compound & space group & functional & calculated E$_{g}$ (with SOC) [eV] \\
\hline
RhPd3Sn4 & Pm & r2SCAN & 0.00 \\
Cu2NiSbS4 & I-42m & r2SCAN & 0.00 \\
Hf$_{2}$ZrNi$_{2}$Pt$_{2}$As$_{4}$ & Pm & HSE06 & 0.00 \\
Ca$_{3}$PtIn$_{3}$Si$_{2}$ & P$\bar{6}$2m & r2SCAN & 0.00 \\
Mg$_{2}$Pd$_{3}$Au & Cmmm & r2SCAN & 0.00 \\
Ba$_{3}$Au$_{3}$P$_{2}$ & Cmcm & HSE06 & 0.00 \\
YbYSe$_{3}$ & Cmcm & r2SCAN+rVV10 & 0.00 \\
PdCu$_{4}$Au$_{3}$ & Pmma & r2SCAN & 0.00 \\
Ta$_{4}$CSe$_{5}$ & C2/m & HSE06 & 0.00 \\
Ba2Pd4BiAs3 & P-4m2 & r2SCAN & 0.00 \\
Sr4Hf3TiO12 & P-1 & HSE06 & 4.33 \\
Sr2AgAu2 & P4/mbm & r2SCAN & 0.00 \\
La$_{6}$CoBi$_{2}$ & Amm2 & r2SCAN+rVV10 & 0.00 \\
Pt$_{2}$Te$_{3}$S & C2/m & HSE06 & 0.00 \\
GdYZr$_{2}$Sb$_{2}$ & I4mm & r2SCAN+rVV10 & 0.00 \\
VInSn$_{4}$ & P4/mcc & r2SCAN & 0.00 \\